Q: What does PBEsol give for Al2MgO6Zn2 [R3m, No. 160]?
A: The low-frequency dielectric constant is 10.1.

Q: What does PBEsol give for Al3GaP4 [Amm2, No. 38]?
A: The low-frequency dielectric constant is 10.8.

Q: What does r2SCAN give for Cl3InK [R3, No. 146] (biaxial ε∥ = +0.5%, (0001) plane)?
A: The low-frequency dielectric constant is 9.8.

Q: What does LDA+U give for Li2N2Ti [P-3m1, No. 164]?
A: The low-frequency dielectric constant is 45.2.

Task: estimate the r2SCAN result for Br3InTl [R3, No. 146].
Answer: low-frequency dielectric constant 15.1

Q: What does PBEsol give for MgSeTe3Zn3 [Pmm2, No. 25] (remark: doubtful)?
A: The low-frequency dielectric constant is 10.4.

Q: What does r2SCAN give for Ga2Na2OSe3 [C2, No. 5]?
A: The low-frequency dielectric constant is 10.0.

Task: estimate the r2SCAN result for Al6WO12 [R-3] (at 2 GPa).
Answer: low-frequency dielectric constant 19.9

Task: estimate the r2SCAN result for Cl6Cs2Po [Fm-3m, No. 225].
Answer: low-frequency dielectric constant 6.5

Task: estimate the r2SCAN result for CN2Rb2 [C2/m, No. 12].
Answer: low-frequency dielectric constant 6.9

Task: estimate the PBEsol result for Li2TlGaSe4 [I-4].
Answer: low-frequency dielectric constant 11.1

Task: estimate the r2SCAN result for BaCdPt2O6 [Amm2].
Answer: low-frequency dielectric constant 16.5

Q: What does PBEsol give for MgTe4Zn3 [Pm, No. 6] (remark: doubtful)?
A: The low-frequency dielectric constant is 10.4.

Q: What does r2SCAN give for CsH2KS2 [Pm, No. 6] (biaxial ε∥ = +1%, (100) plane)?
A: The low-frequency dielectric constant is 8.8.

Q: What does PBEsol give for KLiO [F-43m, No. 216]?
A: The low-frequency dielectric constant is 16.9.

Q: What does PBEsol give for CaCl2I2Rb2 [I4/mmm, No. 139] (biaxial ε∥ = -1%, (001) plane)?
A: The low-frequency dielectric constant is 7.9.

Q: What does r2SCAN give for AcK2LaSe4 [P2/m, No. 10] (with the lattice vectors of K2AcLaS4)?
A: The low-frequency dielectric constant is 10.3.

Q: What does r²SCAN+D3(BJ) give for RbHS [Cmcm]?
A: The low-frequency dielectric constant is 5.5.

Task: estimate the PBEsol result for AgAlCl6Cs2 [Fm-3m, No. 225].
Answer: low-frequency dielectric constant 9.2

Task: estimate the PBEsol result for Cu3LiTe4Ti [P-43m, No. 215] ((111) plane strained biaxially by +4.5%, remaining dimensions unchanged).
Answer: low-frequency dielectric constant 10.6

Task: estimate the PBEsol result for AsLi2PZn2 [Cm, No. 8] (remark: doubtful).
Answer: low-frequency dielectric constant 21.6

Q: What does r2SCAN give for HgMoO4 [C2/c, No. 15] (biaxial ε∥ = +1.2%, (100) plane)?
A: The low-frequency dielectric constant is 11.3.

Q: What does r2SCAN give for B2Ba2CaSe4Te2 [P-1, No. 2]?
A: The low-frequency dielectric constant is 11.1.

Task: estimate the PBEsol result for LiSe2Y [P-3m1, No. 164].
Answer: low-frequency dielectric constant 19.3

Q: What does PBEsol give for CdMg2O3 [P-3m1, No. 164]?
A: The low-frequency dielectric constant is 14.2.

Task: estimate the PBEsol result for AlGa2In3P6 [Pmm2, No. 25] (remark: doubtful).
Answer: low-frequency dielectric constant 13.1

Q: What does PBEsol give for BrClMg2S4Sb2 [Cm, No. 8]?
A: The low-frequency dielectric constant is 23.0.

Task: estimate the PBEsol result for Zn6Se5O [P31m] (remark: doubtful).
Answer: low-frequency dielectric constant 11.2

Q: What does r2SCAN give for GePbSnTe3 [Cc, No. 9] (remark: doubtful)?
A: The low-frequency dielectric constant is 64.8.

Q: What does PBEsol give for As2BeK3Rb [R3m, No. 160] (with the lattice vectors of K3RbBeP2) (remark: doubtful)?
A: The low-frequency dielectric constant is 7.9.

Task: estimate the GAM result for Rb4SSe [P4/mmm, No. 123] (biaxial ε∥ = -1%, (001) plane).
Answer: low-frequency dielectric constant 6.2

Q: What does r2SCAN give for Ba2LaO6Ta [R-3, No. 148] (remark: doubtful: two programs disagree under PBEsol)?
A: The low-frequency dielectric constant is 44.7.
In the lab, Ba(La0.5Ta0.5)O3 (alloy) shows a static permittivity of 37 (ceramic, microwave frequency).